Calculations on solid Sm(C4H14NSi2)3(thf)2 (C4H14NSi2 has SMILES C[SiH](C)[N-][SiH](C)C) (molecular crystal, space group P21/c, 4 formula units per primitive cell) with rev-vdW-DF2 yield a mean Sm-N bond length of 2.325 Å, a mean Sm-O bond length of 2.463 Å, a shortest intermolecular Si···H distance of 3.13 Å, an intermolecular d_min(H···H) of 2.15 Å and a shortest intermolecular C···H distance of 2.87 Å.